{"compound": "Rh(cyclo-CH2CHCHCHCHCH)* → Rh* + cyclo-CH2CHCHCHCHCH* on Rh(100)", "method": "rev-vdW-DF2", "Rh-C bond length in the transition state (breaking bond) [angstrom]": 3.33, "modulus of the imaginary harmonic frequency of the transition structure on a rigid slab [cm⁻¹]": 63, "total net Bader charge of the adsorbed species in the TS geometry [e]": -0.24, "ZPE correction to the forward barrier [eV]": 0.00}